{"compound": "Zr2TaSe6", "space_group": "R-3, no. 148", "method": "PET-OMAD-S (machine-learned potential)", "remark": "doubtful: it includes the strain energy of another functional's geometry", "ΔEf [eV atom⁻¹]": -1.2}
{"compound": "TiAlN", "space_group": "I-4m2, no. 119", "system": "chromium dopant on a titanium site (CrTi), 1/10 substitution", "method": "GGA-PBEsol", "energy of substitution [eV]": 1.2}
{"compound": "Sr2ScRuO6", "space_group": "C2/m", "system": "neutral O vacancy (5-fold site), 30-atom cell", "method": "TASK", "remark": "not the ground state", "net spin magnetisation per cell [μB]": 9, "max. atomic spin moment ms [μB]": 2.499}
{"compound": "Hf3ZrNb2N6", "space_group": "P-6m2", "system": "neutral Hf vacancy (site 1 of 2), 48-atom cell, from the pure elements", "method": "SevenNet-l3i5 (machine-learned potential)", "formation enthalpy [eV]": 3.3}
{"compound": "Au6AgIn2(100)", "space_group": "P42/mnm, no. 136", "system": "film 4.4 angstroms in thickness", "method": "GGA-PBEsol", "remark": "doubtful", "electronic density of states near the Fermi level (within about 0.2 eV) [states/eV per atom]": 0.243}
{"compound": "TiAgAl2", "space_group": "I-4m2", "system": "(100) surface, 7.8 Å film", "method": "PBEsol+SOC", "E_vac − EF [eV]": 4.3}
{"compound": "scheelite-type BaWO4", "space_group": "I41/a", "system": "Bi substituting for Ba, 1 in 4", "method": "r²SCAN", "energy of substitution [eV]": 7.2}
{"compound": "Ir3PtNi4Si8", "space_group": "Pm, no. 6", "system": "neutral nickel vacancy (VNi) (site 4 of 4), 32-atom supercell, referenced to the pure elements", "method": "HSE", "remark": "doubtful: it includes the strain energy of another functional's geometry", "formation enthalpy [eV]": 2.3}